Simulation summary

Crystal	Symmetry	Case	Functional	Remark	Relaxation volume (charge 0) [Å³]	Slope of the formation energy with tensile biaxial strain in the (001) plane (charge 0) [meV/%]	Slope of the formation energy with tensile strain under uniaxial stress along [100] (charge 0, minimum over orientations) [meV/%]	Slope of the formation energy with tensile strain under uniaxial stress along [100] (charge 0, maximum over orientations) [meV/%]
wurtzite GaN	P63mc	Sc on Ga's site next to a vacancy of Ga, in its lowest form at each charge	DFT-r2SCAN	the spin is unsure; not checked against measurements	7.9	-206	-70	-69